DFT results

At the HSE06-D3(BJ)//r2SCAN+rVV10 level, the reaction MoOCl4 → MoOCl3* + Cl* (with one of the surface's O pulled off it and onto the Mo in the product's settled form) on a-HfO<sub>2</sub> (F coverage: 6.7 nm⁻²) (1.19 nm² surface unit cell) (remark: r2SCAN+rVV10 missed its lab check on barriers; a lower path may exist; an unconfirmed saddle; one patch of a glass that a learned potential made; the slab has a lower form) shows an activation barrier from the adsorbed state of 0.98 eV and a transition-state energy referenced to the reactants at infinite separation of -0.80 eV.